{"compound": "bare Rh(100) following fluorine adsorption, 27.9 × 10¹⁴ cm⁻² F added", "system": "reaction HF(g) → F(surface) + 1/2 H2(g), periodic surface cell, 1.15 nm² in area", "method": "RPBE//r2SCAN+rVV10", "remark": "r2SCAN+rVV10 missed its lab check; a rebuilt layer, which a real surface needn't reach; its electronic state is in doubt; r2SCAN+rVV10's magnetism here may be an artefact", "mean reaction energy (from zero up to this coverage) [eV]": 0.82}
{"compound": "monoclinic gallium(III) oxide", "system": "pair made of a F atom occupying an O lattice site and a Fe atom occupying a Ga lattice site, charge 0, spin 2, on the O site with 3 Ga at a mean 1.91 Å and the Ga site with 6 O at a mean 2.00 Å, about C1 symmetry, nucleus: Ga with 4 O at 1.82 to 1.87 Å, 3.3 Å from the atom with the most spin", "method": "hybrid DFT (HSE06)", "remark": "the isotropic part lacks core polarization", "isotropic ⁶⁹Ga hyperfine coupling a [MHz]": 7.59, "axial ⁶⁹Ga hyperfine coupling b (A∥ = a + 2b) [MHz]": 0.61}